Computed values

Formula & Space group & Case & Theory & Remark & Surface energy per unit area [J/m²] \\
\hline
SrHOBr & C2/m & (010) surface, 10.6 Å film & MS1 & doubtful: it includes the strain energy of another functional's geometry & 0.4 \\